According to DFT (LDA), Ga4LaSr (space group I-4m2, no. 119) has a formation enthalpy of -0.58 eV atom⁻¹. According to r²SCAN+D3(BJ)-ATM, Na3AlP2 (space group Ibam) has a formation enthalpy of -0.66 eV atom⁻¹. According to DFT (PBEsol), Lu2YMgO (space group P4/mmm, no. 123) has a formation enthalpy of -1.20 eV atom⁻¹. According to TM, Al3Ga5As8 (space group Amm2, no. 38) (remark: doubtful: it includes the strain energy of another functional's geometry) has a formation enthalpy of -0.34 eV atom⁻¹. According to DFT (PBEsol), HgCa2O3 (space group R-3m, no. 166) has a formation enthalpy of -2.21 eV atom⁻¹. At the AM05 level, Rb2SiF2Cl4 (space group C2/m, no. 12) shows a formation enthalpy of -2.28 eV atom⁻¹. According to SCAN+rVV10, TlInCl4Br2 (space group P1) has a formation enthalpy of -1.06 eV atom⁻¹. At the TM level, Cu2LaMg (space group Fm-3m, no. 225) shows a formation enthalpy of -0.05 eV atom⁻¹. According to SevenNet-l3i5 (machine-learned potential), GaLi3 (space group Fm-3m, no. 225) has a formation enthalpy of -0.22 eV atom⁻¹. According to DFT (r2SCAN), CsInBr2 (space group R-3m) has a formation enthalpy of -1.44 eV atom⁻¹. At the rVV10 level, SiGe5P6 (space group Cm, no. 8) shows a formation enthalpy of -0.02 eV atom⁻¹. According to hybrid DFT (HSE06), CaTlCsBrI3 (space group Imm2, no. 44) has a formation enthalpy of -1.60 eV atom⁻¹.